Calculations on Ga_{Mo} in 2H-MoSe2 (μi = μi(pure element) for every species) with rev-vdW-DF2 with HSE06 band edges (remark: not checked against measurements) yield a formation energy with the Fermi level at midgap of 3.69 eV and a lowest-formation-energy charge state at midgap of -1 e.

Calculations on H3O⁺-promoted hydrolysis of the Ge–Cl bond of Ge(OH)3-Cl in aqueous acid (associative pathway, 3 additional explicit waters, etchant concentration 1 mol/L) with LC-ωPBE-D3(BJ)/SMD//B3LYP-D4 (remark: this method missed its lab check; in ωB97M-V/SMD it lies below a neighboring minimum, so is no barrier from that side; probably too high, as the hydronium must stay beside the bond) yield a ΔG‡ of TS2 (2 H transfers) measured from the separated reactants at 25 °C of 71.0 kJ mol⁻¹.

Calculations on Tc_{Si} in Si (lowest formation energy configuration for each q) with HSE06 yield a defect relaxation volume for q = 0 of 1.1 Å3, a lowest (most negative or least positive) strain derivative of the formation energy among defect orientations, (001) biaxial tension, q = 0 of -16 meV/%, a (dE_f/dε_∥)_max over orientations, (001) biaxial strain, tension positive, q = 0 of 6 meV/%, a dE_f/dε for uniaxial stress ∥ [110] (ε > 0 in tension, q = 0, min. over orientations) of -7 meV/% and a rate of change of the formation energy with uniaxial-stress tensile strain along [110], q = 0, highest value over orientations of 3 meV/%.

With DD-PBE0, we obtain for V_O defect in amorphous InGaZnO4 generated with a cooling rate of 270 K/ps (168-atom model no. 5) (remark: a learned potential made the glass; not checked against measurements; corrected for the glass's own relaxation) a thermodynamic (+2/0) level measured downwards from the conduction band minimum, with the site optimized separately for each charge state of 0.62 eV.

With rev-vdW-DF2, we obtain for COH adsorbed on the Al/Ni-terminated NiAl(110) surface a net Bader charge of the adsorbate of -1.09 e, a ΔΦ upon adsorption (1 adsorbate per 0.94 nm²) of -0.17 eV and a maximum harmonic vibrational wavenumber of the adsorbate of 3544 cm⁻¹.

Calculations on hexagonal BaZrSe3 (P63/mmc, #194) (relaxed using the r2SCAN functional) with PBEsol + Boltzmann transport with a constant mean free path (remark: not checked against measurements; without dispersion, so weakly bound layers or chains may lie too far apart; its Fermi surface is small, so slight doping could change this greatly; it has a gap, or nearly one, in some functional, so may be no metal) yield a Δρ⊥/ρ0 (orbital, averaged over three axes, Bλ = 100 T·nm) of 6.9 %, a Δρ⊥/ρ0 (orbital, averaged over three axes, Bλ = 1000 T·nm) of 150 %, an ordinary (orbital) longitudinal magnetoresistance averaged over three axes at a field–mean-free-path product of 100 T nm of 2.5 % and an ordinary (orbital) longitudinal magnetoresistance averaged over three axes at a field–mean-free-path product of 1000 T nm of 21 %.

Calculations on O_i point defect near the interface of a-HfO2 on a-InGaZn4O7 (3.3 Å into the amorphous InGaZn4O7 from interface 1, bonded to 1 O + 2 Zn at charge 0, bonded to 1 Hf + 3 Zn at charge -2, Fermi level at the VBM of amorphous InGaZn4O7, against O2 molecules) with HSE06 (remark: one site in one model; includes a wider rearrangement of the stack; the defect moves or rebonds away from this site; not converged with the cell's size; its depth differs with its charge; not checked against measurements) yield an E^f (q = -2) of 3.99 eV.

Calculations on the gas-phase reaction V(OMe)4 + H2O → V(OH)(OMe)3 + MeOH with CCSD(T)//PBE0-D3(BJ) (remark: not checked against measurements; the saddle lies below the separated products; the barrier from the reactants' complex may be much higher) yield an enthalpy of activation, ΔH‡, at T = 298 K for a single step, with separated reactants as the zero of enthalpy of 14.1 kJ mol⁻¹.

With ωB97M-V//ωB97X-D3(BJ), we obtain for gaseous OsOF2 (name: difluorooxoosmium) an Os 5d character of the added electron's orbital in the geometry-optimised anion of 49 %, an Os 6s character of the added electron's orbital in the geometry-optimised anion of 27 %, a F 2p character of the added electron's orbital in the geometry-optimised anion of 11 %, an O 2p character of the added electron's orbital in the geometry-optimised anion of 10 % and a root-mean-square orbital radius r_rms of the excess electron (relaxed anion) of 1.5 Å.

Calculations on the reaction Si-N + NH3 → Si-NH2 + H-N of one molecule with one Si-N bond in amorphous Hf2Si2O5N2 network (one representative 1.7 Å bond, attacked Si coordinated by 2 O and 2 N, leaving N by 3 Si at 122° and 123° to that bond) with r2SCAN+rVV10 (remark: this method missed its lab check on reaction energies; a learned potential made the glass; other bonds change too; the search is unsure in glasses with a metal; the attacked bond doesn't fully break) yield a change in Gibbs free energy on reaction at 1 bar per gaseous species and 25 °C of 1.40 eV, a change in Gibbs free energy on reaction at 1 bar per gaseous species and 400 °C of 2.04 eV and a change in Gibbs free energy on reaction at 1 bar per gaseous species and 900 °C of 2.85 eV.

Calculations on a surface Si atom (bonded to 3 Co and 3 Si, and to N of the adsorbate; 0.1 Å below the adsorbate-free surface's top heavy atom) beside intact adsorbed aniline on bare CoSi2(111), ending in a Si-Co-Si trilayer (coverage 0.91 per nm²) with r2SCAN+rVV10 yield a minimum Si–Co bond length of 2.27 Å, a longest Si–Co bond of 2.28 Å, a d(Si–Si) of 2.56 Å and a d(Si–N_ads) of 1.99 Å.

With LDA, we obtain for (In,Nb)-codoped HfO2 in the non-polar Pbcn phase, with In on 12.5% and Nb on 12.5% of cation sites (fully relaxed, single Hf24In4Nb4O64 SQS) (remark: not checked against measurements) a short lattice constant of the pseudocubic cell of 4.867 Å, a middle pseudocubic lattice parameter of 5.142 Å and a longest pseudocubic lattice constant of 5.655 Å.